Calculated properties

Task: estimate the r2SCAN result for the B-Zr pair (B<sub>Al</sub>–Zr<sub>Al</sub>) in wurtzite AlN (P6<sub>3</sub>mc) (charge +1).
Answer: net Bader charge of one nitrogen atom located 3.3 Å from the centre of the defect -2.39 e, net Bader charge of one aluminum atom located 3.4 Å from the centre of the defect 2.40 e, net Bader charge of one nitrogen atom located 3.5 Å from the centre of the defect -2.19 e, average net Bader charge of 3 aluminum atoms at a distance of 4.0 Å from the defect centre 2.40 e and net Bader charge of one aluminum atom located 4.6 Å from the centre of the defect 2.40 e

Q: What does r²SCAN ΔSCF on r²SCAN+rVV10 geometries give for a C atom (in C2H5Zn; bonded to 3 H and C) of the adsorbed product of the step O-H* + ZnEt2 → O-ZnEt* + C2H6 on hydroxylated hexagonal La2O3(0001), with 10.0 OH per nm² (coverage 0.83 per nm²) (remark: its lab check passed, but had no case like this; one of several forms of this termination; the surface is metastable, as it has a lower form; the product may have lower forms; a little less sure, as it converged slowly)?
A: The C 1s BE (vs. E<sub>vac</sub> of the adsorbate-free surface, one-point calibration to experiment) is 288.71 eV.

Q: What does G0W0@ωB97X-D3(BJ)//ωB97X-D3(BJ) give for gaseous AlBr3(py) (name: tribromo(pyridine)aluminium) (remark: not checked against measurements)?
A: The electron binding energy of occupied level 20, numbered downward from the highest with degenerate levels taken together is 30.9 eV.

Task: estimate the HSE06 (partly with r²SCAN force constants) + T-matrix and Boltzmann transport result for Ir substituting for Ga in beta-Ga<sub>2</sub>O<sub>3</sub> (octahedral Ga site, neutral, 1e20 defects/cm³) (remark: the same calculation in r2SCAN missed its lab check; the longest shear waves are probably too slow).
Answer: average inverse relaxation time for phonon-defect scattering at 1 THz (force-constant change ΔK only) 0.12 ns⁻¹

Q: What does r²SCAN+rVV10//rev-vdW-DF2 give for the SiH<sub>2</sub>N(C(CH<sub>3</sub>)(NCH<sub>3</sub>))(CH<sub>3</sub>)* → SiHN(C(CH<sub>3</sub>)(NCH<sub>3</sub>))(CH<sub>3</sub>)* + H* step on NiSi(010) (Ni/Si termination, axes b < a < c) (remark: the same calculation in rev-vdW-DF2 missed its lab check; the surface itself rearranges; the saddle is mainly another motion than the bond's breaking)?
A: The reaction barrier measured from the adsorbed reactant is 0.12 eV.

Q: What does HSE06 give for C on O's site with added H near the interface of amorphous Al2O3 on amorphous In3GaZn2O8 (0.3 Å into the amorphous Al2O3 from interface 1) (remark: one site in one model)?
A: The net magnetic moment (spin only) in charge state 0 is 1 μB and the Hirshfeld spin moment of the C atom carrying the most spin, charge state 0 is 0.54 μB.

Q: What does r²SCAN+rVV10 give for a 3-atom Sn cluster on Si(111), with one CH3 on each top Si atom (unreacted with the surface) (remark: this method missed its lab check; may include a change of the surface itself)?
A: The E(heaped or upright) − E(flat-lying) is 0.02 eV.

Task: estimate the r2SCAN result for an O atom (bonded to 3 Ga; 2.64 Å from the defect) (the lower in coupling of 2 such) at an O vacancy with one H 4.0 Å away (charge +1; as H on metal; the missing O was bonded to 3 Ga; the metals nearest to the vacant site are Ga at 1.7 Å, Ga at 2.1 Å, Ga at 2.4 Å, Ga at 3.0 Å and Ga at 3.4 Å) in amorphous Ga-Zn-O with Ga:Zn = 5:1 (remark: such values missed their lab check; a learned potential made the glass; includes a lasting rearrangement of the glass).
Answer: ¹⁷O quadrupole coupling C_Q (eQV_zz/h) 4.82 MHz and asymmetry parameter η of the electric field gradient tensor 0.64